DFT results

With DFT (r2SCAN), we obtain for the (10-10) Pb3CuHf5 surface (P63/mcm) (remark: on (10−10), with the saddle 0.41 eV below the gas) a DFT-r2SCAN reaction barrier for H2O dissociation starting from the free molecule and clean surface of 0.00 eV. Calculations on a neutral selenium-site vacancy (VSe) in BeZnSe2 (I-42d) (under selenium-rich conditions) with hybrid DFT (HSE06) yield a defect formation energy of 3.96 eV. Calculations on Th2LaAs3 (C2/m) with r²SCAN+rVV10 yield a calculated density of 8.30 g/cm3, an energy relative to competing phases of 2 meV/atom, a crystal binding energy relative to isolated atoms of 6.05 eV per atom and a D(EF) of 0.46 per eV per atom. Calculations on the (210) surface of La2ZnO4 (Pnma) with G0W0@r²SCAN, with the vacuum from r²SCAN yield a G₀W₀ ionisation potential (IP) of 6.47 eV and a G0W0 electron affinity of 1.68 eV. With DFT (r2SCAN), we obtain for an interstitial hydrogen atom (H(i)) in V5TaC4 (C2/m) an interstitial hydrogen binding energy of 0.66 eV, an effective volume of one added hydrogen atom of 0.7 Å3 and a difference in total cell magnetic moment (with minus without one interstitial H atom) of 0.00 μ_B. Calculations on Li8In3 (R-3m) with DFT (r2SCAN) yield a net spin moment of 0.00 μ_B/atom. Calculations on the (101) Ta3Dy2Ge4 surface (Pnma) with DFT (r2SCAN) yield a workfunction of 3.58 eV. With DFT (r2SCAN), we obtain for Nb10C7 (C2/m) a heat of formation of -0.61 eV per atom. With DFT (r2SCAN), we obtain for the (301) HoPr2Si2 surface (P4/mbm) a surface energy γ of 1.22 J/m². Calculations on the (10-1) surface of Ag2CoO5 (C2/c) with DFT (r2SCAN) yield a workfunction of 6.43 eV. With RPBE, we obtain for the (100) Ga6Mn5 surface (C2/m) a H adsorption energy (RPBE) of -0.19 eV, a RPBE-calculated adsorption energy E_ads for OH of -0.08 eV and a difference in adsorption energy (H minus OH) calculated with the RPBE functional of -0.11 eV. Calculations on a substitutional titanium impurity at the silicon site (TiSi) in cubic perovskite SrSiO3 with r²SCAN, against HSE06's band edges yield a donor transition level below the conduction band minimum of 4.38 eV, an acceptor energy level EA measured from the top of the valence band of 4.05 eV and a deepest defect level measured from the nearest band edge of 0.66 eV. Calculations on In2CaO4 (Pnma) with r²SCAN (on a learned potential's structures, which DFT didn't relax again where its forces were small, with any size correction from that potential's own relaxations) yield an interstitial Cu migration barrier along the lowest-energy path of 0.353 eV. Calculations on Sr3GeN3 (R-3) with r²SCAN+rVV10 yield a shear modulus G of 44 GPa and a tensile modulus of 109 GPa. With DFT (r2SCAN), we obtain for Li2ZnF4 (C2/m) a bulk modulus B of 67 GPa. Calculations on Sc2SbTe (R-3m) with DFT (r2SCAN) yield a computed bandgap energy of 0.00 eV. Calculations on the (110) FeMn2Sr8N8 surface (C2/m) with DFT (r2SCAN) yield a workfunction of 2.15 eV. Calculations on the (001) SbBF8 surface (P21/c) with band alignment in G0W0 (on r²SCAN's bands) yield a G₀W₀ ionisation potential (IP) of 14.20 eV and a one-shot GW electron affinity at the most stable facet of 4.17 eV. Calculations on an interstitial nickel atom (Ni(i)) in Sc4C3 (I-43d) with DFT (r2SCAN) yield an effective volume of one added nickel atom of 19.9 Å3 and a difference in total cell magnetic moment (with minus without one interstitial Ni atom) of 0.00 μ_B. Calculations on a neutral In vacancy in In6Se7 (P21/m) (In-rich) with DFT (r2SCAN) yield a defect formation energy of 0.39 eV. With DFT (r2SCAN), we obtain for a neutral copper-site vacancy (VCu) in NbCuK2Se4 (Fddd) (under copper-rich conditions) a defect formation energy of 1.59 eV. As measured, LuVO4 (I41/amd) has a band gap of 3.8 eV (single crystal). Calculations on scheelite-type LuVO4 (I41/a) with hybrid DFT (HSE06) yield a computed direct band gap of 4.17 eV and a computed E_gap with SO coupling of 4.17 eV. With hybrid DFT (HSE06), we obtain for Ga3SbTe3 (Cm) a computed bandgap energy of 0.72 eV. Calculations on LiSO3Cl (C2/m) with DFT (r2SCAN) yield a net spin moment of 0.00 μ_B/atom. With DFT (r2SCAN), we obtain for Zn16Tl15Li16KS32 (P1) a net spin moment of 0.00 μ_B/atom. Calculations on BeCa7Ge16O40 (Cm) with r²SCANh yield a computed bandgap energy of 4.48 eV. Calculations on Hf2CeN4 (Pnma) with DFT (r2SCAN) yield a shear modulus G of 108 GPa and a tensile modulus of 275 GPa. Calculations on SnPtHo (P-62m) with DFT (r2SCAN) yield a heat of formation of -1.19 eV per atom. Calculations on the (110) GaPdLi2 surface (F-43m) with DFT (r2SCAN) yield a surface energy γ of 0.96 J/m². Calculations on orthorhombic TiCaO3 with hybrid DFT (HSE06) yield a net spin moment of 0.00 μ_B/atom. With DFT (r2SCAN), we obtain for SnNi2 (P63/mmc) a shear modulus G of 44 GPa and a tensile modulus of 121 GPa. With DD-RSH-CAM with spin-orbit coupling, we obtain for Ga2Sr3P4 (C2/c) a computed bandgap energy of 1.94 eV.